## dichloro(tetramethylethylenediamine)cobalt adsorbed on hydroxylated α-Al2O3(0001), with 15.3 bridging OH per nm², non-dissociative adsorption, θ = 0.73 nm⁻²
ωB97M-V//r2SCAN+rVV10 results
remark: not checked against measurements
energy of adsorption, negative when adsorption is favorable: -1.16 eV

## amorphous form of InGaZnO₄, O atom (bonded to 1 In, 1 Ga and 2 Zn; 3.02 Å from the defect) at an O vacancy (charge 0; the missing O was bonded to 1 In and 3 Zn; nearest metals In at 1.6 Å, Zn at 1.8 Å, Zn at 2.2 Å, Zn at 2.6 Å and In at 3.2 Å)
HSE06 on r2SCAN geometries results
remark: such values missed their lab check; a learned potential made the glass; the sign means little, as η is near 1
C_Q(¹⁷O): 2.57 MHz

## Sc-substituted wurtzite AlN (25% cation-site substitution), film orientation (0001), -2% biaxial strain, Al₃₆Sc₁₂N₄₈ simulation cell, one quasi-random structure
r2SCAN meta-GGA results
remark: the same calculation in r2SCAN+rVV10 missed its lab check
kt²: 7.9 %

## H/Ge(100)-(2×1) with H-Ge-Ge-H dimers, etch step (*Ge)2(*GeH)GeH + HF(g) + H2O(g) → (*Ge)2(*GeH)GeF + H2(g) + H2O(g) (HF replacing H, with H2O as the proton's relay), 1.28 nm² surface cell
HSE06-D3(BJ)//r2SCAN+rVV10 results
remark: not checked against measurements
total adsorption energy of the two co-adsorbed reactants (negative for exothermic adsorption): -0.73 eV
energy of the separated products relative to the separated reactants: -0.21 eV
reaction energy from separated reactants to adsorbed products: -0.69 eV
energy required to desorb both gaseous products: 0.48 eV

## electron-induced loss of a singly charged oxygen cation from gas-phase MoOS leaving neutral MoS and 2 free electrons
PBE0-D3(BJ)//ωB97X-D3(BJ) results
remark: not checked against measurements
thermochemical threshold at 0 K: 19.87 eV

## pristine Cu₂O(111), ordered monolayer of the phosphonic acid C7H9O3P (R-PO(OH)2 → RPO3H* + H*, R = benzyl, H* on a surface anion), Γ = 3.23 molecules nm⁻², 1/cell
BEEF-vdW on rev-vdW-DF2 geometries results
remark: not checked against measurements; a non-stoichiometric surface may be more stable; includes a rearrangement of the surface
reaction energy per molecule relative to the uncoated surface and gas-phase molecules (negative = favorable): -2.13 eV

## crystalline Si(001) with a nitrided SiO₂ overlayer, regular Si-Si bond with added 2 H (charge 0; 1.3 Å into the Si from the interface; nearest its centre are Si at 1.2 Å, H at 1.3 Å and O at 2.0 Å) in a stack
PBEsol on HSE06 geometries results
remark: atoms' shifts narrowly missed their lab check; one small model of the interface
defect-induced initial-state Si 2p core-level shift for one atom 3.1 Å from the defect center: 0.02 eV
defect-induced initial-state Si 2p core-level shift for one atom 3.4 Å from the defect center: 0.08 eV
defect-induced initial-state N 1s core-level shift for one atom 3.7 Å from the defect center: -0.10 eV
defect-induced initial-state Si 2p binding-energy shift averaged over 2 atoms 3.8 Å from the defect center: -0.01 eV
defect-induced initial-state Si 2p core-level shift for one atom 3.9 Å from the defect center: 0.05 eV
defect-induced initial-state Si 2p binding-energy shift averaged over 2 atoms 4.2 Å from the defect center: -0.07 eV

## the gas-phase reaction WF4Cl2 → WF4Cl + Cl
ωB97M-V//PBE0-D3(BJ) results
bond dissociation enthalpy (BDE) at 298 K: 269.5 kJ mol⁻¹
ΔG_rxn at 298 K and 1 bar: 222 kJ mol⁻¹
ΔG_rxn at 500 K and 1 bar: 190 kJ mol⁻¹
ΔG_rxn at 700 K and 1 bar: 158 kJ mol⁻¹

## alpha-quartz SiO₂ (P3₂21), Ir_Si, total magnetic moment 2 μB for q = -1 and 1 μB for q = -2
HISS results
remark: such values missed their lab check
photoluminescence linewidth at 0 K for recombination of a valence-band hole with the defect in charge state -2: 0.57 eV

## CH₃CCH₂* on Si-terminated TiSi₂(021) (C49 phase, cell with a < c < b)
RPBE//rev-vdW-DF2 results
remark: the same calculation in rev-vdW-DF2 missed its lab check
E_f (vs. CH₄(g), H₂(g)): 3.30 eV

## gas-phase dissociative ionization e⁻ + SiCl3(NHMe) → SiCl3 + NHMe⁺ (rearranged) + 2 e⁻
ωB97M-V//ωB97X-D3(BJ) results
remark: not checked against measurements
thermochemical threshold at 0 K: 10.44 eV

## Si-terminated NbSi₂(10-12) surface with one Si atom at 0.4 Å depth replaced by W
BEEF-vdW on rescaled rev-vdW-DF2 geometries results
remark: the same calculation in rev-vdW-DF2 missed its lab check on pure metals
formation energy of substitutional W on the Si site (referenced to the elemental solids): 2.69 eV
segregation energy relative to the equivalent site 4.1 Å below the surface (negative if this site is favored): 0.28 eV